| Compound | System | Functional | Remark | Result |
|---|---|---|---|---|
| t-phase HfO2 (P42/nmc) with 3.12% Ba (cation-site basis) and 1.56% compensating O vacancies (O-site basis) | film constrained in plane to the (001) net of the polar phase, biaxially strained by +1%, own lowest-energy orientation, alloy modeled by one Hf31BaO63 SQS | DFT (PBEsol) | the same calculation in r2SCAN+rVV10 missed its lab check; the tetragonal cell is distorted, and is tetragonal only on average | ⟨ε^S⟩, static relative permittivity 35.6; static permittivity normal to the film at fixed strain, with its fourfold axis in the film's plane 40.2; lowest principal static dielectric constant at constant strain 26.1; intermediate principal static dielectric constant (strain-clamped) 34.5; largest principal static εr at constant strain 46.3 |
| t-phase ZrO2 (P42/nmc) with 3.12% Sr (cation-site basis) and 1.56% compensating O vacancies (O-site basis) | film constrained in plane to the (111) net of the polar phase, biaxially strained by +1%, own lowest-energy orientation, alloy modeled by one Zr31SrO63 SQS | DFT (PBEsol) | the same calculation in r2SCAN+rVV10 missed its lab check; the tetragonal cell is distorted, and is tetragonal only on average | ⟨ε^S⟩, static relative permittivity 39.4; static permittivity normal to the film at fixed strain, with its fourfold axis at about 55° to the film's normal 36.4; lowest principal static dielectric constant at constant strain 23.9; intermediate principal static dielectric constant (strain-clamped) 46.4; largest principal static εr at constant strain 48.0 |
| Pca2₁ ZrO2 with Gd on 12.5% and Nb on 12.5% of the cation sites | fully relaxed, single Zr24Gd4Nb4O64 SQS | DFT (PBEsol) | - | ⟨ε^S⟩, static relative permittivity 29.7; static relative permittivity εr along the long axis a at constant strain 24.5; strain-clamped static dielectric constant εbb 32.6; static dielectric tensor component ε33 at fixed strain, with 3 along the polar axis c 32.2 |
| tetragonal (P42/nmc) ZrO2 with Be on 3.12% of the cation sites and compensating vacancies on 1.56% of the O sites | clamped to the polar phase's (111) plane at 0% biaxial strain, in its own lowest orientation, one quasi-random Zr31BeO63 cell | r2SCAN meta-GGA | the same calculation in r2SCAN+rVV10 missed its lab check | ⟨ε^S⟩, static relative permittivity 45.0; static permittivity normal to the film at fixed strain, with its fourfold axis at about 55° to the film's normal 41.3; lowest principal static dielectric constant at constant strain 19.8; intermediate principal static dielectric constant (strain-clamped) 51.8; largest principal static εr at constant strain 63.4 |